DFT results

crystal & symmetry & system & theory & remark & result \\
\hline
cluster of 2 Pt atoms on the bare ZrN(100) surface & - & most stable configuration found, no reaction with the surface & RPBE & the same calculation in r2SCAN+rVV10 missed its lab check & binding energy per atom against isolated adatoms (positive if bound) 0.02 eV; energy to detach one atom as an isolated adatom 0.05 eV; energy per atom relative to the bulk metal 0.43 eV; binding energy per atom against free atoms (positive if bound) 4.40 eV \\
AlSb & F-43m & Frank partial of interstitial type, Burgers vector 1/3⟨111⟩, line along ⟨110⟩, fault plane (111), lowest core structure found, dipole array with cores 23 Å apart & r2SCAN & the same calculation in HSE06 missed its lab check & highest filled level above the bulk valence band (over both cores, with a bulk gap of 1.52 eV) 0.24 eV; lowest empty level above the bulk valence band (over both cores, with a bulk gap of 1.52 eV) 0.42 eV \\
MoO$_{2}$Cl⁺ + OH + 2e⁻ channel in electron ionization of gas-phase MoO$_{2}$Cl(OH) & - & - & r2SCAN-D4//ωB97X-D3(BJ) & not checked against measurements & thermochemical threshold energy at 0 K 13.89 eV \\
dissociation of adsorbed CH$_{3}$C(C)O into adsorbed CH$_{2}$C(C)O and H on Ru(10$\bar{1}$5) & - & - & RPBE//rev-vdW-DF2 & not checked against measurements & reaction energy (each species adsorbed separately) -0.30 eV \\